| crystal | symmetry | method | remark | E_mix (ref. Ge2ZrF8 and Sn2ZrF8, both C2/m) [meV atom⁻¹] |
|---|---|---|---|---|
| SnGeZrF8 | Cm | HSE06 | doubtful: it includes the strain energy of another functional's geometry | -3.699 |